First-principles data

Task: estimate the r2SCAN on r2SCAN+rVV10 geometries result for a surface Ta atom (bonded to 10 Ta, and to O and C of the adsorbate; 0.1 Å above the adsorbate-free surface's top heavy atom; one of 5 alike) beside reacted W(CO)6 (split into C5O5W (on Ta) and CO (on Ta)) on bare Ta(110) slab (surface concentration Γ = 0.81 nm⁻²) (remark: other products may be lower).
Answer: Q$_{Bader}$ of Ta (ground state) 0.31 e, Bader charge on Ta in the core-hole state, including the charge of the hole -0.41 e and peak-to-peak variation of the initial-state tantalum 4f7/2 shift among like atoms 0.40 eV

Task: estimate the r2SCAN+rVV10 on rescaled r2SCAN geometries result for Br bound to the N vacancy in AlN$_2$Ti (#141) (remark: not checked against measurements; the small cell strains the interstitial, raising its energy).
Answer: log10 of the vacancy concentration per host atom required to trap 50% of the Br at 100 °C -85.1, log10 of the vacancy concentration per host atom required to trap 50% of the Br at 400 °C -47.0 and log10 of the vacancy concentration per host atom required to trap 50% of the Br at 800 °C -29.4

Task: estimate the ωB97M-V//ωB97X-D3(BJ) result for the ligand-exchange pathway from SiHCl$_3$ + In(CH$_3$)$_3$ to SiCl$_3$CH$_3$ + InH(CH$_3$)$_2$ in the gas phase.
Answer: Eckart tunneling coefficient of the highest-lying transition state at 100 °C 1, Eckart tunneling coefficient of the highest-lying transition state at 200 °C 1, Eckart tunneling coefficient of the highest-lying transition state at 300 °C 1 and Eckart tunneling coefficient of the highest-lying transition state at 400 °C 1

Q: What does one-shot HSE06 on r2SCAN+rVV10 orbitals and geometries give for a substrate-free (10$\bar{1}$0) slab of 4 cation planes cut from hexagonal La$_2$O$_3$ (space group P-3m1) (2×1 slab supercell, top and bottom each binding 2 HF per 48 Å² cell, (hkl) in the 3.9 × 3.9 × 6.1 Å setting) (remark: not checked against measurements; sensitive to the arrangement of H; the k-mesh can miss a band edge)?
A: The mean IE of the two faces is 6.70 eV, the average electron affinity (EA) of the top and bottom surfaces is 1.27 eV and the calculated E$_g$ (counting any surface states) is 5.42 eV.

Task: estimate the TASK on r2SCAN+rVV10 geometries result for a shorted capacitor of polar (Pca21) Hf0.5Zr0.5O2 (001) between N-ended TiN(111) electrodes (8 cation planes thick, ordered alloy, rock-salt TiN strained to fit the film, abrupt single-domain model, polarization counted from cubic fluorite, with 1 O added for each outermost cation at its top interface) (remark: not checked against measurements; an electrode reconstructed; sensitive to spin).
Answer: Φ$_{Bn}$(P↑) − Φ$_{Bn}$(P↓), averaged over both interfaces -2.04 eV

Q: What does harmonic transition-state theory on rev-vdW-DF2 give for the reaction Ru(EtCp)(dmpd)* → Ru(CH3C(CH)CHC(CH2)CH3)(EtCp)* + H* on Ru(10-15) precovered with 1.2 dmpd per nm² (1.69 nm² cell, dmpd: 2,4-dimethylpentadienyl) (remark: this method missed its lab check on clean surfaces' barriers; may be too fast, as any rise to the separated fragments isn't counted)?
A: The 200 °C forward rate constant, log10(k/s⁻¹) is 12.1, the 300 °C forward rate constant, log10(k/s⁻¹) is 12.4, the 400 °C forward rate constant, log10(k/s⁻¹) is 12.6 and the log10 of the probability of reaction per impinging gas molecule at 300 °C, provided the layer does not block it is 0.0.

Task: estimate the transition-state theory on r2SCAN+rVV10 result for an isolated Mg adatom on Au(100) (remark: this method missed its lab check on barriers).
Answer: surface-diffusion hop rate per path, lowest-barrier direction, 25 °C 14 s⁻¹, surface-diffusion hop rate per path, lowest-barrier direction, 100 °C 3000 s⁻¹, surface-diffusion hop rate per path, lowest-barrier direction, 250 °C 1.4e+06 s⁻¹ and surface-diffusion hop rate per path, lowest-barrier direction, 400 °C 4.2e+07 s⁻¹

Q: What does PBEsol on HSE06 geometries give for the $\mathrm{Mn_{Ti}}$ defect in rutile O$_2$Ti (charge +1, spin 2, about C1 symmetry, nucleus: Ti with 6 O at 1.91 to 2.07 Å, 2.92 Å from the atom with the most spin, mean of 2 alike) (remark: hardly checked against measurements for such a metal; a lower, rearranged state exists)?
A: The ⁴⁷Ti Fermi contact term a$_{iso}$ is -1.82 MHz and the axial component of the ⁴⁷Ti hyperfine tensor, (A∥ − a$_{iso}$)/2 is -0.23 MHz.

Q: What does DD-RSH-CAM give for the $\mathrm{B_{i}}$ defect in CuAu-ordered Ga$_{0.5}$Al$_{0.5}$As (chemically ordered alloy)?
A: The nearest-neighbour B–As distance, charge state 0 is 1.92 angstrom.

Task: estimate the r2SCAN+rVV10//rev-vdW-DF2 result for SiHI$_2$* on acac-precovered NiSi(111) (mixed Ni–Si termination, 1.9 acac ligands/nm²) (1.54 nm² cell, acac: acetylacetonate) (remark: the same calculation in rev-vdW-DF2 missed its lab check on clean surfaces; an adsorbed state may be short-lived; the clean surface's cell may differ in width).
Answer: shift in adsorption energy vs. the clean surface (positive if weaker) 0.31 eV

Q: What does PBEsol on r2SCAN geometries give for vacancy-mediated Y diffusion in NTi (#225) (substituting for Ti, as a complex with a vacant Ti site) (remark: the same calculation in r2SCAN missed its lab check)?
A: The Q at fixed vacancy concentration is 3.69 eV.

Q: What does r2SCAN+rVV10 + harmonic transition-state theory on rescaled r2SCAN geometries and vibrations give for $\mathrm{He_{i}}$ migration in Si$_2$Zr (#63) (in the direction of most rapid transport, [001]) (remark: not checked against measurements; most of the impurity would be trapped at vacancies, so a measured diffusivity would be lower; reaching this path from the most stable site may cost more)?
A: The log₁₀[D(100 °C)/(m² s⁻¹)] is -22.0, the log₁₀[D(400 °C)/(m² s⁻¹)] is -14.9, the log₁₀[D(800 °C)/(m² s⁻¹)] is -11.5, the Arrhenius activation energy E$_a$ of diffusion at 400 °C is 1.21 eV and the log10 D$_0$ (D$_0$ in m²/s, T = 400 °C) is -5.9.

Task: estimate the binary-encounter-Bethe (BEB) theory on Hartree-Fock orbitals with an ωB97M-V threshold result for gaseous TaCl4(NiPr2) (name: tetrachloro(diisopropylamido)tantalum) (remark: not checked against measurements).
Answer: Maxwell-averaged electron ionisation rate coefficient ⟨σv⟩ at T$_e$ = 2 eV 4.8e-16 m³/s, Maxwell-averaged electron ionisation rate coefficient ⟨σv⟩ at T$_e$ = 3 eV 4.7e-15 m³/s, Maxwell-averaged electron ionisation rate coefficient ⟨σv⟩ at T$_e$ = 5 eV 3.6e-14 m³/s and Maxwell-averaged electron ionisation rate coefficient ⟨σv⟩ at T$_e$ = 10 eV 2.1e-13 m³/s

Task: estimate the binary-encounter-Bethe (BEB) theory on G0W0 levels//ωB97X-D3(BJ) result for gaseous W(iPr)Cl5 (name: pentachloro(isopropyl)tungsten) (remark: not checked against measurements).
Answer: total ionization cross section at an incident electron energy of 10 eV 0.0216 Å², total ionization cross section at an incident electron energy of 12 eV 0.853 Å², total ionization cross section at an incident electron energy of 15 eV 4.63 Å², total ionization cross section at an incident electron energy of 20 eV 12.4 Å², total ionization cross section at an incident electron energy of 30 eV 22.6 Å² and total ionization cross section at an incident electron energy of 50 eV 30.3 Å²

Q: What does r²SCAN give for a Ga atom (bonded to 4 O; 2.94 Å from the defect) at interstitial H (charge -1; as a hydroxyl; nearest metals In at 2.4 Å, In at 2.7 Å, In at 2.8 Å, Ga at 2.9 Å and In at 3.4 Å) in amorphous indium gallium zinc oxide with an atomic ratio of In:Ga:Zn = 10:1:1 (remark: such values missed their lab check; a learned potential made the glass; the structure isn't a minimum in HSE06; it may ionize in a larger cell; metals trap two of the electrons, and in HSE06 such forms are almost never as stable as charge +1; includes a lasting rearrangement of the glass)?
A: The ⁷¹Ga quadrupolar coupling constant C_Q is -16.2 MHz and the asymmetry parameter η of the electric field gradient tensor is 0.43.

Q: What does one-shot HSE06 on r2SCAN+rVV10 orbitals and geometries give for a freestanding Hf$_{0.5}$Zr$_{0.5}$O$_2$ membrane with (111) faces and 10 cation layers, derived from the polar oIII polymorph (Pca2_1) (polarization along c, alternating Hf and Zr planes, 1 F⁻ adsorbed on the positive surface and as many O replaced by F on the negative surface per 45 Å² cell) (remark: not checked against measurements; the k-mesh can miss a band edge)?
A: The ionisation energy E$_I$ on the P+ side is 8.12 eV, the IP on the negative side of the polarization is 7.29 eV, the EA of the positively polarized surface is 2.98 eV, the electron affinity of the negative polar surface is 2.14 eV and the calculated E$_g$ (counting any surface states) is 5.14 eV.